Simulation summary

[DD-r²SCANH] tetragonal Cs3AgAuCl2Br3 (I4mm): calculated band gap = 4.39 eV
[DFT (r2SCAN)] Cs6Au2IBr3 (C2): static permittivity = 5.6
[DFT (PBEsol)] orthorhombic gallium nitride (Cmc21): bulk modulus = 188 GPa [expt.: GaN (hexagonal, P63mc): bulk modulus = 188 GPa]
[DFT (PBEsol)] rhombohedral CaZnC2N4 (R-3m), (2,2) superlattice: volume = 12.3 Å³ per atom
[DFT (LDA)] hexagonal Ni2GaSi (P63/mmc): calculated band gap = 0.00 eV
[DFT (PBEsol)] hexagonal RuPd5 (P-62m), [11-20] axis strained uniaxially by -1.5%: volume = 14.3 Å³ per atom
[DFT (r2SCAN)] trilayer nickelate La438: lowest optical phonon at the zone centre (negative if imaginary) = 49.07 cm⁻¹
[PET-OMat-S (machine-learned potential)] hexagonal TiAu5 (P-62m): shear modulus (Hill average) = 36.25 GPa, Young's modulus (Hill average) = 100.1 GPa, elastic constant C11 = 200.2 GPa, elastic constant C12 = 121.1 GPa, elastic constant C13 = 104.4 GPa, elastic constant C33 = 196.8 GPa
[OFR2] ReRhCoSi (F-43m): energy of formation = 0.19 eV per atom
[DFT (r2SCAN)] trigonal BeZnSe2 (P3m1): lattice constant a = 3.820 Å, lattice constant c = 6.324 Å, density = 4.827 g/cm³, mean distance to the nearest neighbour = 2.295 Å, shortest distance from Se to its first shell of neighbours = 2.232 Å, longest distance from Se to its first shell of neighbours = 2.438 Å
[DFT (PBEsol)] tetragonal PdCuAl2 (P4/mmm): lowest optical phonon at the zone centre (negative if imaginary) = 63.24 cm⁻¹, resistivity from phonons at 300 K (in the basal plane) = 7.383 μΩ cm, resistivity from phonons at 300 K (along c) = 7.474 μΩ cm, electron-phonon coupling constant λ = 0.327, electrons' mean free path at 300 K = 17.41 nm
[TM] orthorhombic CsCuO2 (Cmcm): calculated band gap = 1.11 eV
[DFT (PBEsol)] RuAsTe (P21/c), +3.6% shear strain between [100] and [010] (remark: without LO-TO splitting): top optical phonon = 309 cm⁻¹
[PET-MAD-S 1.6+D3(BJ) (machine-learned potential)] monoclinic PoTeSe4 (P2/m), [100], [010] shear strain component = +3.6% (remark: without LO-TO splitting): top optical phonon = 224 cm⁻¹
[r²SCAN+D3(BJ)] trigonal ZrHf2S2Se4 (P3m1): density = 6.274 g/cm³, mean distance to the nearest neighbour = 2.618 Å, lattice constant a = 3.723 Å, lattice constant c = 18.26 Å, mean distance from the Hf site to its 6 nearest neighbours = 2.636 Å
[HSE06+BSE] monoclinic ordered Sn0.25Ge0.25Si0.5O2 (C2/m): refractive index at 589 nm with excitons = 1.944